DFT results

rVV10 run on Nb1 S2 Te2 Zr1 (space group P6̄m2) finished: density = 5.722 g/cm^3, average nearest-neighbor distance = 2.745 Å, unit-cell edge length a = 3.520 Å, cell length c = 13.62 Å, ⟨d_NN⟩ (Nb site, 6-fold coordination) = 2.541 Å
DFT-r2SCAN run on H4 Hf1 Sc1 (space group R3̄m) finished: N(E) within ~0.2 eV of E_F = 0.184 states/eV per atom
PBE+D3 run on O2 Sn1 (space group P3₁21) finished: total energy with respect to the P6222 structure = -104.4 meV atom⁻¹
DFT-PBEsol run on Si2 Ti1 V1 (space group Immm), +3% uniaxial strain along [001], other dimensions held finished: theoretical bandgap energy = 0.00 eV